* H₃PO₄-assisted hydrolysis of the Si–N bond in the silicon nitride cluster model Si(NH₂)₃-NH₂ in aqueous solution, 3 added explicit waters, c(etchant) = 1 mol/L, along the associative path: PBE0-D3(BJ)/SMD//B3LYP-D4 (remark: this method missed its lab check) ΔG_RC relative to isolated reactants (T = 25 °C) -33.2 kJ mol⁻¹, free energy of the Si–O bond-forming transition state TS1 relative to the isolated reactants at 25 °C 5.9 kJ mol⁻¹, Gibbs free energy at 25 °C of adduct intermediate Int1 referenced to the infinitely separated reactants -29.4 kJ mol⁻¹, ΔG‡(TS2, H transfer) measured from the separated reactants at 25 °C -17.0 kJ mol⁻¹, ΔG of the second intermediate vs. separated reactants (adduct, 25 °C) -21.5 kJ mol⁻¹, relative free energy ΔG of the adduct INT3 at 25 °C with the separated reactants as reference -77.1 kJ mol⁻¹
* aqueous cleavage of the Si-O bond of Si(OH)-O at a corner of the prism Si6O9, on the edge between its two triangles, whose other corners bear H (a cluster model of SiO2) by H3PO4, 3 added explicit waters, c(etchant) = 1 mol/L, along the associative path: PBE0-D3(BJ)/SMD//B3LYP-D4 (remark: this method missed its lab check) ΔG_RC relative to isolated reactants (T = 25 °C) 10.1 kJ mol⁻¹, free energy of the Si–O bond-forming transition state TS1 relative to the isolated reactants at 25 °C 54.0 kJ mol⁻¹, free energy of the adduct intermediate relative to the isolated reactants at 25 °C 41.5 kJ mol⁻¹, free energy at 25 °C of the transition state TS2 for Si–O cleavage with 2-fold H transfer relative to the reactants at infinite separation 84.4 kJ mol⁻¹, Gibbs free energy of the product complex relative to the separated reactants at 25 °C 14.8 kJ mol⁻¹
* Si(CH₃)₂F–OSiH₃ + H₃O⁺(aq) (Si–O acid hydrolysis, low-k OSG cluster model), 3 added explicit waters, c(etchant) = 1 mol/L, along the associative path: LC-ωPBE-D3(BJ)/SMD//B3LYP-D4 (remark: this method missed its lab check; probably too high, as the hydronium must stay beside the bond) ΔG_RC relative to isolated reactants (T = 25 °C) 34.9 kJ mol⁻¹, Gibbs free energy of the first transition state (Si-O bond formation and 2 H transfers) relative to the separated reactants at 25 °C 100.1 kJ mol⁻¹, Gibbs free energy of the product complex relative to the separated reactants at 25 °C 56.3 kJ mol⁻¹
* Si–N bond cleavage by aqueous OH⁻ in the silicon nitride cluster model Si(NH₂)(OH)₂-N(SiH₃)₂, 3 added explicit waters, c(etchant) = 1 mol/L, along the associative path: ωB97M-V/C-PCM//B3LYP-D4 (remark: this method missed its lab check) ΔG_RC relative to isolated reactants (T = 25 °C) -5.7 kJ mol⁻¹, Gibbs energy of activation for TS1 measured from the separated reactants (Si-O formation and H transfer, 25 °C) 40.6 kJ mol⁻¹, Gibbs free energy at 25 °C of adduct intermediate Int1 referenced to the infinitely separated reactants 15.0 kJ mol⁻¹, ΔG‡(TS2, H transfer) measured from the separated reactants at 25 °C 32.5 kJ mol⁻¹, ΔG of the second intermediate vs. separated reactants (adduct, 25 °C) 21.9 kJ mol⁻¹, relative free energy ΔG of the adduct INT3 at 25 °C with the separated reactants as reference 0.2 kJ mol⁻¹
* aqueous cleavage of the Si-O bond of Si(OH)3-OC2H5 (a cluster model of deposited SiO2) by HF2⁻, 3 added explicit waters, c(etchant) = 1 mol/L, along the associative path: ωB97M-V/SMD//B3LYP-D4 (remark: this method missed its lab check) ΔG_RC relative to isolated reactants (T = 25 °C) 9.7 kJ mol⁻¹, Gibbs energy of activation for TS1 measured from the separated reactants (Si-F formation and H transfer, 25 °C) 44.5 kJ mol⁻¹, Gibbs free energy at 25 °C of adduct intermediate Int1 referenced to the infinitely separated reactants 31.8 kJ mol⁻¹, free energy at 25 °C of the second activated complex (2 hydrogen transfers) relative to the sum of the individual reactant free energies 46.9 kJ mol⁻¹, ΔG of the second intermediate vs. separated reactants (adduct, 25 °C) 26.0 kJ mol⁻¹, Gibbs free energy of the product complex relative to the separated reactants at 25 °C -2.8 kJ mol⁻¹
* Si–O bond scission in Si(OH)F₂-OSiH₃, a molecular model of SiO₂, via acidic hydrolysis with H₃O⁺ in water, 3 added explicit waters, c(etchant) = 1 mol/L, along the associative path: DLPNO-CCSD(T)/CBS//B3LYP-D4 plus ωB97M-V/SMD solvation (remark: this method missed its lab check; probably too high, as the hydronium must stay beside the bond) ΔG_RC relative to isolated reactants (T = 25 °C) 40.1 kJ mol⁻¹, free energy of the Si–O bond-forming transition state TS1 relative to the isolated reactants at 25 °C 64.8 kJ mol⁻¹, Gibbs free energy at 25 °C of adduct intermediate Int1 referenced to the infinitely separated reactants 59.1 kJ mol⁻¹, ΔG‡(TS2, H transfer) measured from the separated reactants at 25 °C 82.8 kJ mol⁻¹, ΔG of the second intermediate vs. separated reactants (adduct, 25 °C) 78.1 kJ mol⁻¹, relative free energy ΔG of the adduct INT3 at 25 °C with the separated reactants as reference 78.0 kJ mol⁻¹
* Si–H bond cleavage in the silicon cluster model SiH(SiH₃)₂-H by HF₂⁻ in aqueous solution, 1 further explicit water, etchant at 1 mol/L, associative path: LC-ωPBE-D3(BJ)/SMD//B3LYP-D4 (remark: this method missed its lab check; with so few waters the separated reactants lie too high, so the etchant seems too reactive) ΔG_RC relative to isolated reactants (T = 25 °C) 35.7 kJ mol⁻¹, free energy of the Si–F bond-forming transition state TS1 relative to the isolated reactants at 25 °C 74.0 kJ mol⁻¹, free energy of the adduct intermediate relative to the isolated reactants at 25 °C 70.4 kJ mol⁻¹, Gibbs energy of the second transition state relative to the separated reactants (Si-F forms, Si-H breaks and H transfer, 25 °C) 97.0 kJ/mol, Gibbs free energy of the product complex relative to the separated reactants at 25 °C -34.4 kJ mol⁻¹
* cleavage of the Ge–Sn bond by aqueous F⁻ in the Ge(OH)₃-SnH₃ cluster model of GeSn, 3 added explicit waters, c(etchant) = 1 mol/L, along the associative path: PBE0-D3(BJ)/SMD//B3LYP-D4 (remark: this method missed its lab check) ΔG_RC relative to isolated reactants (T = 25 °C) 25.8 kJ mol⁻¹, free energy of the Ge–F bond-forming transition state TS1 relative to the isolated reactants at 25 °C 48.2 kJ mol⁻¹, Gibbs free energy at 25 °C of adduct intermediate Int1 referenced to the infinitely separated reactants 41.4 kJ mol⁻¹, Gibbs free energy of TS2 (Ge–Sn bond cleavage) relative to the separated reactants at 25 °C 93.0 kJ mol⁻¹, G_rel of intermediate 2 after bond scission and attachment of a new group to the center (25 °C, reference: separated reactants) 86.2 kJ mol⁻¹, ΔG(TS3, Ge–O formation) vs. separated reactants at 25 °C 98.8 kJ mol⁻¹
* aqueous oxidation of the Si-Si bond of SiH(SiH3)2-SiH3 (a cluster model of silicon) by H2O2 with F⁻, 3 extra explicit H2O, preassociated etchant at 1 mol/L, multistep oxidation: PBE0-D3(BJ)/SMD//B3LYP-D4 (remark: this method missed its lab check) ΔG_RC relative to isolated reactants (T = 25 °C) 25.3 kJ mol⁻¹, Gibbs energy of the uncleaved intermediate referenced to infinitely separated reactants at 25 °C 71.6 kJ mol⁻¹, second transition-state free energy at 25 °C for silicon–oxygen bond formation with hydrogen transfer and cleavage of the Si–Si and O–O bonds, referenced to infinitely separated reactants 94.8 kJ mol⁻¹, Gibbs free energy of the product complex relative to the separated reactants at 25 °C -435.3 kJ mol⁻¹
* the aqueous cleavage of the Al-N bond of [Al(OH)3-NH2]⁻ (a cluster model of AlN in an alkali) by water, 3 further explicit waters, in pure water, hydrolysis: DLPNO-CCSD(T)/CBS//B3LYP-D4 plus ωB97M-V/SMD solvation (remark: this method missed its lab check; includes the metal's uptake of water; the metal may hold too few waters) ΔG_RC relative to isolated reactants (T = 25 °C) -45.6 kJ mol⁻¹, Gibbs free energy of activation for Al–N bond cleavage at 25 °C relative to the separated reactants -42.2 kJ mol⁻¹, Gibbs free energy of the product complex relative to the separated reactants at 25 °C -61.4 kJ mol⁻¹
* Ge(SiH₃)F₂-SiH₃ + H₂O₂ reaction in water (Ge–Si bond oxidation, cluster model of SiGe), 3 extra explicit H2O, [etchant] = 1 M, multistep oxidation pathway: r2SCAN-D4/SMD//B3LYP-D4 (remark: this method missed its lab check) ΔG_RC relative to isolated reactants (T = 25 °C) 20.1 kJ mol⁻¹, Gibbs energy of the first transition state relative to the separated reactants (Si-O forms, Ge-Si breaks and H transfer, 25 °C) 49.5 kJ/mol, ΔG of INT relative to isolated reactants at 25 °C (bond broken, vacated site empty) 32.2 kJ mol⁻¹, Gibbs energy of the second transition state relative to the separated reactants (Ge-O forms, O-O breaks and H transfer, 25 °C) 43.7 kJ/mol
* aqueous-phase reaction of HF with the cyclic silicon nitride cluster Si(OH)₂NH(SiH₂NH)₂ that breaks the Si–N bond of Si(OH)₂-NH, 3 added explicit waters, c(etchant) = 1 mol/L, along the associative path: ωB97M-V/C-PCM//B3LYP-D4 (remark: this method missed its lab check) ΔG_RC relative to isolated reactants (T = 25 °C) 27.8 kJ mol⁻¹, free energy of the Si–F bond-forming transition state TS1 relative to the isolated reactants at 25 °C 44.8 kJ mol⁻¹, free energy of the adduct intermediate relative to the isolated reactants at 25 °C -1.9 kJ mol⁻¹, Gibbs free energy of TS2 (Si–N bond cleavage) relative to the separated reactants at 25 °C -6.5 kJ mol⁻¹, Gibbs free energy of the product complex relative to the separated reactants at 25 °C -48.0 kJ mol⁻¹
* the aqueous cleavage of the Si-O bond of Si(C2H5)(OH)2-OSiH3 (a cluster model of a low-k film or a silane's monolayer) by HF with H3O⁺, 3 further explicit waters, etchant at 1 mol/L, its parts already together, associative path: ωB97M-V/C-PCM//B3LYP-D4 (remark: this method missed its lab check) ΔG_RC relative to isolated reactants (T = 25 °C) 13.6 kJ mol⁻¹, Gibbs free energy of the first transition state (Si-F bond formation and 3 H transfers) relative to the separated reactants at 25 °C 62.8 kJ mol⁻¹, Gibbs free energy at 25 °C of adduct intermediate Int1 referenced to the infinitely separated reactants 27.6 kJ mol⁻¹, ΔG‡(TS2, H transfer) measured from the separated reactants at 25 °C 52.0 kJ mol⁻¹, ΔG of the second intermediate vs. separated reactants (adduct, 25 °C) 35.4 kJ mol⁻¹, ΔG(TS3, Si–O cleavage + H transfer) vs. separated reactants at 25 °C 44.9 kJ mol⁻¹
* Si–N bond cleavage in the silicon nitride cluster model Si(NHSiH₃)₂(OH)-NHSiH₃ by two HF molecules in aqueous solution, reactants plus 3 explicit H2O, preformed etchant complex conc. 1 M, associative mechanism: PBE0-D3(BJ)/SMD//B3LYP-D4 (remark: this method missed its lab check) ΔG_RC relative to isolated reactants (T = 25 °C) 15.7 kJ mol⁻¹, Gibbs energy of activation for TS1 measured from the separated reactants (Si-F formation and H transfer, 25 °C) 49.8 kJ mol⁻¹, free energy of the adduct intermediate relative to the isolated reactants at 25 °C 4.9 kJ mol⁻¹, Gibbs free energy of TS2 (Si–N bond cleavage) relative to the separated reactants at 25 °C 7.7 kJ mol⁻¹, Gibbs free energy of the product complex relative to the separated reactants at 25 °C -40.5 kJ mol⁻¹
* the aqueous cleavage of the Si-N bond of Si(NH2)3-NH2 (a cluster model of silicon nitride) by water (helped by HF), 3 further explicit waters, etchant at 1 mol/L, associative path: ωB97M-V/C-PCM//B3LYP-D4 (remark: this method missed its lab check) ΔG_RC relative to isolated reactants (T = 25 °C) 14.5 kJ mol⁻¹, free energy of the Si–O bond-forming transition state TS1 relative to the isolated reactants at 25 °C 34.8 kJ mol⁻¹, Gibbs free energy at 25 °C of adduct intermediate Int1 referenced to the infinitely separated reactants -1.8 kJ mol⁻¹, ΔG of the second intermediate vs. separated reactants (adduct, 25 °C) 2.0 kJ mol⁻¹, free energy at 25 °C of the second activated complex (2 hydrogen transfers) relative to the sum of the individual reactant free energies 16.7 kJ mol⁻¹, relative free energy ΔG of the adduct INT3 at 25 °C with the separated reactants as reference -2.6 kJ mol⁻¹
* the aqueous oxidation of the Si-H bond of SiH3-H by peracetic acid, 3 further explicit waters, etchant at 1 mol/L, one-step oxidation: ωB97M-V/C-PCM//B3LYP-D4 (remark: this method missed its lab check) ΔG_RC relative to isolated reactants (T = 25 °C) 28.1 kJ mol⁻¹, Gibbs energy of the transition state relative to the separated reactants (Si-O forms, H-O forms, Si-H breaks, O-O breaks and H transfer, 25 °C) 146.5 kJ/mol, Gibbs free energy of the product complex relative to the separated reactants at 25 °C -396.0 kJ mol⁻¹
* the aqueous cleavage of the Si-H bond of Si(OSiH3)3-H (a cluster model of silicon's native oxide) by HF2⁻, 3 further explicit waters, etchant at 1 mol/L, associative path: DLPNO-CCSD(T)/CBS//B3LYP-D4 plus ωB97M-V/SMD solvation (remark: this method missed its lab check) ΔG_RC relative to isolated reactants (T = 25 °C) 40.8 kJ mol⁻¹, Gibbs energy of the first transition state relative to the separated reactants (Si-F forms and Si-O forms, 25 °C) 90.0 kJ/mol, Gibbs free energy at 25 °C of adduct intermediate Int1 referenced to the infinitely separated reactants 80.9 kJ mol⁻¹, ΔG of the second intermediate vs. separated reactants (adduct, 25 °C) 41.2 kJ mol⁻¹, Gibbs energy of the third transition state relative to the separated reactants (Si-H breaks and H transfer, 25 °C) 88.1 kJ/mol, Gibbs free energy of the product complex relative to the separated reactants at 25 °C -83.8 kJ mol⁻¹
* reaction of OH⁻ with GeH(GeH₃)₂-H (a germanium cluster model) in water that breaks the Ge–H bond, direct mechanism with no adduct intermediate, 3 additional explicit waters, etchant concentration 1 mol/L: PBE0-D3(BJ)/SMD//B3LYP-D4 (remark: this method missed its lab check) ΔG_RC relative to isolated reactants (T = 25 °C) 33.3 kJ mol⁻¹, Gibbs energy with respect to the infinitely separated reactants of the intermediate with the bond cleaved and a new group attached to the centre at 25 °C 112.1 kJ mol⁻¹, ΔG‡(TS2, H transfer) measured from the separated reactants at 25 °C 114.8 kJ mol⁻¹, Gibbs free energy of the product complex relative to the separated reactants at 25 °C 24.9 kJ mol⁻¹
* aqueous-phase oxidation of GeH₂(SiH₃)-SiH₃ (a cluster representing SiGe) at the Ge-Si bond by the ClO⁻ ion, 3 additional explicit water molecules, 1 M etchant, single-step oxidation: LC-ωPBE-D3(BJ)/SMD//B3LYP-D4 (remark: this method missed its lab check) ΔG_RC relative to isolated reactants (T = 25 °C) 32.7 kJ mol⁻¹, Gibbs energy of the transition state relative to the separated reactants (Ge-O forms, Si-O forms, Ge-Si breaks and O-Cl breaks, 25 °C) 78.6 kJ/mol, Gibbs free energy of the product complex relative to the separated reactants at 25 °C -368.5 kJ mol⁻¹
* H₃O⁺-assisted cleavage of the Si–O bond by HF in water for the Si(OSiH₃)₂(OH)-OH cluster model of SiO₂, reactants plus 3 explicit H2O, preformed etchant complex conc. 1 M, associative mechanism: LC-ωPBE-D3(BJ)/SMD//B3LYP-D4 (remark: this method missed its lab check) ΔG_RC relative to isolated reactants (T = 25 °C) 24.5 kJ mol⁻¹, Gibbs energy of activation for TS1 measured from the separated reactants (Si-F formation and H transfer, 25 °C) 76.3 kJ mol⁻¹, Gibbs free energy at 25 °C of adduct intermediate Int1 referenced to the infinitely separated reactants 51.0 kJ mol⁻¹, ΔG of the second intermediate vs. separated reactants (adduct, 25 °C) 37.3 kJ mol⁻¹, relative free energy ΔG of the adduct INT3 at 25 °C with the separated reactants as reference 40.8 kJ mol⁻¹, free energy ΔG of the fourth reaction intermediate referenced to infinitely separated reactants (adduct, 25 °C) 27.5 kJ mol⁻¹
* the aqueous cleavage of the Si-N bond of Si(NH2)2F-NHSiH3 (a cluster model of silicon nitride) by H2O2 (keeping its O-O bond), 3 further explicit waters, etchant at 1 mol/L, associative path: r2SCAN-D4/SMD//B3LYP-D4 (remark: this method missed its lab check) ΔG_RC relative to isolated reactants (T = 25 °C) 12.7 kJ mol⁻¹, free energy of the Si–O bond-forming transition state TS1 relative to the isolated reactants at 25 °C 34.5 kJ mol⁻¹, Gibbs free energy at 25 °C of adduct intermediate Int1 referenced to the infinitely separated reactants 19.1 kJ mol⁻¹, ΔG of the second intermediate vs. separated reactants (adduct, 25 °C) 31.4 kJ mol⁻¹, relative free energy ΔG of the adduct INT3 at 25 °C with the separated reactants as reference -30.4 kJ mol⁻¹, free energy ΔG of the fourth reaction intermediate referenced to infinitely separated reactants (adduct, 25 °C) -18.3 kJ mol⁻¹
* the aqueous oxidation of the Si-H bond of Si(OSiH3)3-H (a cluster model of silicon's native oxide) by peracetic acid, 3 further explicit waters, etchant at 1 mol/L, multistep oxidation: LC-ωPBE-D3(BJ)/SMD//B3LYP-D4 (remark: this method missed its lab check) ΔG_RC relative to isolated reactants (T = 25 °C) 25.9 kJ mol⁻¹, free energy of the adduct intermediate relative to the isolated reactants at 25 °C 72.5 kJ mol⁻¹, Gibbs free energy of TS2 (H–O formation, Si–H and O–O cleavage, H transfer) relative to the separated reactants at 25 °C 126.7 kJ mol⁻¹, Gibbs free energy of the product complex relative to the separated reactants at 25 °C -433.9 kJ mol⁻¹
* aqueous cleavage of the Si-O bond of Si(OH)2-O in the ring Si(OH)2O(SiH2O) (a cluster model of strained SiO2) by water (helped by H3PO4), 3 added explicit waters, c(etchant) = 1 mol/L, along the associative path: LC-ωPBE-D3(BJ)/SMD//B3LYP-D4 (remark: this method missed its lab check) ΔG_RC relative to isolated reactants (T = 25 °C) 19.6 kJ mol⁻¹, free energy of the Si–O bond-forming transition state TS1 relative to the isolated reactants at 25 °C 37.2 kJ mol⁻¹, free energy of the adduct intermediate relative to the isolated reactants at 25 °C 19.0 kJ mol⁻¹, Gibbs free energy of the product complex relative to the separated reactants at 25 °C -83.5 kJ mol⁻¹
* aqueous cleavage of the Si-O bond of Si(OH)-O at a bridgehead of the cage Si(OSiH2O)3SiH (a cluster model of SiO2) by H3PO4, 3 added explicit waters, c(etchant) = 1 mol/L, along the associative path: r2SCAN-D4/SMD//B3LYP-D4 (remark: this method missed its lab check) ΔG_RC relative to isolated reactants (T = 25 °C) 14.6 kJ mol⁻¹, free energy of the Si–O bond-forming transition state TS1 relative to the isolated reactants at 25 °C 58.2 kJ mol⁻¹, free energy of the adduct intermediate relative to the isolated reactants at 25 °C 47.8 kJ mol⁻¹, G(TS2) − G(separated reactants) for Si–O bond breaking with H transfer at 25 °C 65.6 kJ mol⁻¹, Gibbs free energy of the product complex relative to the separated reactants at 25 °C 12.0 kJ mol⁻¹
* the aqueous cleavage of the Zr-N bond of ZrF3-NHZr(OH)3 (a cluster model of the oxidised surface of a nitride of Zr) by HF with H3O⁺, 3 further explicit waters, etchant at 1 mol/L, its parts already together, a path on which the metal first binds the new group: ωB97M-V/SMD//B3LYP-D4 (remark: this method missed its lab check; includes the metal's uptake of water; the metal may hold too few waters; forms with a further bridge, which can be much lower, were left out) ΔG_RC relative to isolated reactants (T = 25 °C) -205.3 kJ mol⁻¹, free energy of the Zr–F bond-forming transition state TS1 relative to the isolated reactants at 25 °C -178.5 kJ mol⁻¹, intermediate free energy referenced to the free reactants (bond not yet broken, entering group other than water bonded to the metal, 25 °C) -244.5 kJ mol⁻¹, G(TS2) − G(separated reactants) for Zr–N bond breaking with H transfer at 25 °C -181.5 kJ mol⁻¹, Gibbs free energy of the product complex relative to the separated reactants at 25 °C -280.8 kJ mol⁻¹
* the aqueous cleavage of the Si-Si bond of SiH2(OH)-SiH2SiH3 (a cluster model of silicon) by HF2⁻, 3 further explicit waters, etchant at 1 mol/L, associative path: PBE0-D3(BJ)/SMD//B3LYP-D4 (remark: this method missed its lab check) ΔG_RC relative to isolated reactants (T = 25 °C) 17.8 kJ mol⁻¹, free energy of the Si–F bond-forming transition state TS1 relative to the isolated reactants at 25 °C 53.6 kJ mol⁻¹, Gibbs free energy at 25 °C of adduct intermediate Int1 referenced to the infinitely separated reactants 35.0 kJ mol⁻¹, Gibbs energy change from the separated reactants to transition state 2 (Si–Si bond scission) at 25 °C 57.9 kJ mol⁻¹, G_rel of intermediate 2 after bond scission and attachment of a new group to the center (25 °C, reference: separated reactants) 44.0 kJ mol⁻¹, Gibbs free energy of TS3 (2 H transfers) relative to the separated reactants at 25 °C 47.7 kJ mol⁻¹
* HF₂⁻ attack on a Sc(OH)₂(H₂O)-OSc(OH)₂(H₂O) cluster representing Sc₂O₃ with Sc–O bond rupture in aqueous medium, explicit solvation by 3 further H2O, 1 mol dm⁻³ etchant, mechanism in which the metal first coordinates the new ligand: ωB97M-V/C-PCM//B3LYP-D4 (remark: this method missed its lab check; includes the metal's uptake of water; the metal may hold too few waters; forms with a further bridge, which can be much lower, were left out) ΔG_RC relative to isolated reactants (T = 25 °C) -77.3 kJ mol⁻¹, free energy of the Sc–F bond-forming transition state TS1 relative to the isolated reactants at 25 °C -48.1 kJ mol⁻¹, ΔG(INT1) at 25 °C relative to separated reactants (scissile bond intact, incoming non-water ligand coordinated to the metal) -140.3 kJ mol⁻¹, free energy of the second transition state (formation of the Sc–F bond) relative to the isolated reactants at 25 °C -104.1 kJ mol⁻¹, ΔG(separated reactants → Int2) at 25 °C, with the bond still intact and a new ligand other than water on the metal -169.8 kJ mol⁻¹, Gibbs free energy of TS3 (2 H transfers) relative to the separated reactants at 25 °C -120.1 kJ mol⁻¹
* aqueous cleavage of the Si-O bond of Si(OH)-O at a bridgehead of the cage Si(OSiH2O)3SiH (a cluster model of SiO2) by HF with H3O⁺, reactants plus 3 explicit H2O, preformed etchant complex conc. 1 M, associative mechanism: PBE0-D3(BJ)/SMD//B3LYP-D4 (remark: this method missed its lab check) ΔG_RC relative to isolated reactants (T = 25 °C) 29.8 kJ mol⁻¹, Gibbs energy of activation for TS1 measured from the separated reactants (Si-F formation and H transfer, 25 °C) 74.3 kJ mol⁻¹, free energy of the adduct intermediate relative to the isolated reactants at 25 °C 56.6 kJ mol⁻¹, G(TS2) − G(separated reactants) for Si–O bond breaking with H transfer at 25 °C 56.0 kJ mol⁻¹, Gibbs free energy of the product complex relative to the separated reactants at 25 °C 4.3 kJ mol⁻¹
* the aqueous cleavage of the Si-Si bond of SiH2(SiH3)-SiH3 (a cluster model of silicon) by water (helped by F⁻), 3 further explicit waters, etchant at 1 mol/L, direct path with no adduct: PBE0-D3(BJ)/SMD//B3LYP-D4 (remark: this method missed its lab check) ΔG_RC relative to isolated reactants (T = 25 °C) 29.2 kJ mol⁻¹, Gibbs energy with respect to the infinitely separated reactants of the intermediate with the bond cleaved and a new group attached to the centre at 25 °C 97.4 kJ mol⁻¹, ΔG‡(TS2, H transfer) measured from the separated reactants at 25 °C 98.2 kJ mol⁻¹, Gibbs free energy of the product complex relative to the separated reactants at 25 °C -20.2 kJ mol⁻¹
* aqueous hydrolysis of the germanium model compound GeH(OH)₂-GeH₃ at the Ge-Ge bond, model with 3 extra explicit waters, reacting directly in pure water without forming an adduct: ωB97M-V/C-PCM//B3LYP-D4 (remark: this method missed its lab check) ΔG_RC relative to isolated reactants (T = 25 °C) 9.3 kJ mol⁻¹, free energy of the first transition state (Ge–O bond formation, Ge–Ge bond breaking and hydrogen transfer) with respect to the isolated reactants at 25 °C 146.1 kJ mol⁻¹, Gibbs energy with respect to the infinitely separated reactants of the intermediate with the bond cleaved and a new group attached to the centre at 25 °C 144.1 kJ mol⁻¹, free energy at 25 °C of the second activated complex (2 hydrogen transfers) relative to the sum of the individual reactant free energies 149.4 kJ mol⁻¹, Gibbs free energy of the product complex relative to the separated reactants at 25 °C 5.9 kJ mol⁻¹
* the aqueous cleavage of the Sc-O bond of Sc(OH)F(H2O)-OSc(OH)2(H2O) (a cluster model of Sc2O3) by acid hydrolysis with H3O⁺, 3 further explicit waters, etchant at 1 mol/L, hydrolysis: r2SCAN-D4/SMD//B3LYP-D4 (remark: this method missed its lab check; includes the metal's uptake of water; the metal may hold too few waters; forms with a further bridge, which can be much lower, were left out) ΔG_RC relative to isolated reactants (T = 25 °C) -108.7 kJ mol⁻¹, Gibbs free energy of activation for Sc–O bond cleavage at 25 °C relative to the separated reactants -56.8 kJ mol⁻¹, Gibbs free energy of the product complex relative to the separated reactants at 25 °C -66.5 kJ mol⁻¹
* the aqueous cleavage of the Ge-Si bond of Ge(SiH3)(OH)2-SiH3 (a cluster model of SiGe) by F⁻, 1 further explicit water, etchant at 1 mol/L, associative path: DLPNO-CCSD(T)/CBS//B3LYP-D4 plus ωB97M-V/SMD solvation (remark: this method missed its lab check; with so few waters the separated reactants lie too high, so the etchant seems too reactive) ΔG_RC relative to isolated reactants (T = 25 °C) -2.8 kJ mol⁻¹, free energy of the Ge–F bond-forming transition state TS1 relative to the isolated reactants at 25 °C 11.9 kJ mol⁻¹, Gibbs free energy at 25 °C of adduct intermediate Int1 referenced to the infinitely separated reactants 2.6 kJ mol⁻¹, Gibbs free energy of TS2 (Ge–Si bond cleavage) relative to the separated reactants at 25 °C 91.5 kJ mol⁻¹, G_rel of intermediate 2 after bond scission and attachment of a new group to the center (25 °C, reference: separated reactants) 85.4 kJ mol⁻¹, Gibbs energy ΔG of transition state 3 (hydrogen transfer step) with respect to infinitely separated reactants at 25 °C 91.8 kJ mol⁻¹